{"compound": "InAlP₂", "space_group": "P4̄m2", "system": "-1.5% equibiaxial strain in (100)", "method": "PBEsol", "cell volume per atom [Å³/atom]": 22.3}
{"compound": "wurtzite cadmium selenide", "system": "+2% equibiaxial strain in (101̄0)", "method": "Stillinger-Weber (force field)", "lowest zone-centre optic mode frequency (negative when imaginary) [cm⁻¹]": 72.15}
{"compound": "Ag₃BiTe₄", "space_group": "C2/m", "method": "r2SCAN", "density ρ [g/cm^3]": 7.757, "mean nearest-neighbor separation [Å]": 2.861, "unit-cell edge length a [Å]": 11.78, "b [Å]": 8.539, "cell length c [Å]": 4.441, "interaxial angle β in the conventional cell [degrees]": 90.08}
{"compound": "Sc₆TaNbO₂", "space_group": "Fm3̄m", "method": "SevenNet-0 (machine-learned potential)", "polycrystalline shear modulus in the Voigt-Reuss-Hill approximation [GPa]": 74.87, "Young's modulus (Voigt–Reuss–Hill average) [GPa]": 201.8, "highest Γ-point phonon frequency of the simulation cell [cm⁻¹]": 447.1, "enthalpy of mixing ΔH_mix from the Pm3̄m end members Sc₃NbO and Sc₃TaO [meV per atom]": -2.282, "ν_VRH": 0.348, "polycrystalline longitudinal sound velocity [km s⁻¹]": 7.748}
{"compound": "PdAuSn₂", "space_group": "P3̄m1", "method": "r2SCAN", "density ρ [g/cm^3]": 10.54, "mean nearest-neighbor separation [Å]": 2.767, "unit-cell edge length a [Å]": 4.183, "cell length c [Å]": 5.623, "average distance from the Pd site to its 8 nearest neighbors [Å]": 2.767}
{"compound": "MnFe₂Ni₃", "space_group": "P2/m", "method": "optB88-vdW", "remark": "doubtful: it includes the strain energy of another functional's geometry", "enthalpy of formation [eV per atom]": 0.00}
{"compound": "Na₃TaO₄ (sodium orthotantalate)", "space_group": "C2/m", "method": "r2SCAN", "mean Na–neighbor distance (6 nearest neighbors) [Å]": 2.387}
{"compound": "CaNi₃ZnAl", "space_group": "P2/m", "method": "vdW-DF", "electronic DOS in a window of about ±0.2 eV centered on the Fermi energy [states/eV per atom]": 0.571}
{"compound": "Li₂ZnSnSTe₃", "space_group": "Cm", "method": "r2SCAN", "remark": "doubtful", "directionally averaged hole effective mass (harmonic mean) [m_0]": 0.697}
{"compound": "LiCuGa₂Se₃S", "space_group": "P1", "method": "HSEsol", "polycrystalline longitudinal sound velocity [km s⁻¹]": 4.480, "aggregate shear-wave velocity V_S [km s⁻¹]": 2.392, "Debye characteristic temperature from elastic data [K]": 288.0}
{"compound": "MgZn₃STe₂Se", "space_group": "Pmm2", "method": "r2SCAN", "mean high-frequency relative permittivity": 6.271, "zero-frequency electronic refractive index (directional average)": 2.504}
{"compound": "Hf₂CdN", "space_group": "Cmcm", "method": "HSE06", "remark": "without LO-TO splitting", "highest-frequency Γ mode without LO–TO splitting [cm⁻¹]": 557}